Calculated properties

Q: What does r²SCAN+D3(BJ) give for VPd2Au2 intermetallic [I4/mmm]?
A: The DOS within ~0.4 eV of EF is 0.754 states/eV per atom.

Q: What does BEEF-vdW give for Ga substituting for Sn (site 1 of 2) in TiPt12Sn3 [P4/mmm] (1 in 6)?
A: The DOS within ~0.4 eV of EF is 0.396 states/eV per atom.

Task: estimate the r2SCAN result for the (110) surface of Au5Cu2 [C2/c] (8.9 Å film).
Answer: mean nearest-neighbour (NN) spacing 2.647 Å, z_max − z_min of the slab's atomic positions 7.797 Å and min. internuclear distance 2.560 Å

Q: What does PBEsol give for a (110) slab of Co2PtNi2Al5 intermetallic [P4/mmm] (thickness t = 4.0 Å)?
A: The surface energy σ is 2.1 J/m^2.

Task: estimate the PBEsol result for Hf5ScRu4Ni2 intermetallic [I4/mmm].
Answer: formation energy -0.6 eV/atom

Q: What does r2SCAN give for an O_N center in Ba2RhAgN (barium rhodium silver nitride) [P4/mmm] (substituted fraction x = 1/6)?
A: The a is 5.742 Å, the cell length c is 3.829 Å, the avg. dopant–NN distance (2 neighbors) is 2.041 Å and the volumetric strain based on volume per atom is -0.294 %.

Task: estimate the AM05 result for NaRhS2 [P-3m1].
Answer: elastic constant C44 29.15 GPa, VRH Poisson's ratio 0.281, isotropic aggregate VP 5.272 km s⁻¹, speed of sound (shear waves, polycrystal) 2.908 km s⁻¹ and θD from the mean sound velocity 370.0 K

Task: estimate the HISS result for a (110) slab of Pd5Ni intermetallic [P4/mmm] (thickness t = 7.7 Å).
Answer: work function φ 4.9 eV

Task: estimate the optPBE-vdW result for Al8C3N4 [R-3m].
Answer: DOS within ~0.4 eV of EF 0.091 states/eV per atom

Q: What does r²SCAN+rVV10 give for a (100) slab of Ta2Co intermetallic [I4/mcm] (thickness t = 6.1 Å)?
A: The DOS within ~0.2 eV of EF is 1.127 states/eV per atom.

Task: estimate the WC result for PbCd3Se2TeS [Fmm2] (remark: doubtful: it includes the strain energy of another functional's geometry).
Answer: energy of mixing ΔE_mix (reference states: PbCd3Se2Te2 and PbCd3Se2S2, both in space group Pmm2) -2.806 meV/atom

Task: estimate the HISS result for a P_Se center (site 1 of 4) in 6R-TaSe2 (substituted fraction x = 1/16) (remark: doubtful: the cells may differ in a second way, such as a distortion that only some of them made, so their differences needn't come from the stated change).
Answer: DOS within ~0.4 eV of EF 0.372 states/eV per atom

Task: estimate the r2SCAN result for Zr substituting for Sc in ScRhAu2 [I4/mmm] (1 in 9).
Answer: substitution energy -0.1 eV

Q: What does r2SCAN give for a (110) slab of NbVMo2 intermetallic [Fm-3m] (thickness t = 4.4 Å)?
A: The work function φ is 4.4 eV.

Q: What does r2SCAN give for a neutral Ir_In center in Ir7In intermetallic [Fm-3m] (32 atoms per supercell)?
A: The mean outward NN displacement Δr around the defect is -0.052 Å and the largest host-atom relaxation distance is 0.052 Å.

Task: estimate the HISS result for a sheet of GeSbTe [Pnna] (2 layers).
Answer: electron affinity χ 3.8 eV

Task: estimate the PBEsol result for a (11-20) slab of SrNiCu2 intermetallic [R-3m] (thickness t = 8.2 Å).
Answer: work function φ 3.6 eV

Q: What does r2SCAN give for a (100) slab of Zr4RhGa intermetallic [I422] (thickness t = 13.3 Å)?
A: The work function φ is 3.3 eV.

Task: estimate the BLYP result for a (110) slab of IrNiSi (iridium nickel silicide) [F-43m] (thickness t = 3.8 Å).
Answer: DOS within ~0.2 eV of EF 1.280 states/eV per atom

Task: estimate the r2SCAN result for a neutral Fe_Zn center in WFe4Zn intermetallic [F-43m] (24-atom simulation cell, with respect to the elemental phases).
Answer: E_form -0.2 eV

In experiments on undoped MgSiO3 (enstatite, Pbca), the band gap is 8.8 eV (300 K, normal-incidence specular reflectance).
Q: What does DD-r²SCANH give for a W_Si center in akimotoite (MgSiO3) (substituted fraction x = 1/8) (remark: doubtful)?
A: The computed largest energy gap near the Fermi level is 3.518 eV.

Q: What does OFR2 give for GaAl6P3As4 [P-1]?
A: The DOS within ~0.4 eV of EF is 0.363 states/eV per atom.

Task: estimate the HSE06 result for a neutral V_Se center (3-fold site) in Cs2Li2ThSe4 (cesium lithium thorium selenide) [C2/m] (27 atoms per supercell).
Answer: computed largest energy gap near the Fermi level 2.075 eV, computed ε(lowest unoccupied) − ε(highest occupied) 0.460 eV, net spin magnetic moment per cell 0.000 Bohr magnetons and maximum site-projected spin moment 0.044 Bohr magnetons

Q: What does LDA give for ScIr2Co intermetallic [C2/m]?
A: The DOS within ~0.4 eV of EF is 1.302 states/eV per atom, the spin polarisation of the electronic states near the Fermi level is -18.39 % and the maximum site-projected spin moment is 0.537 Bohr magnetons.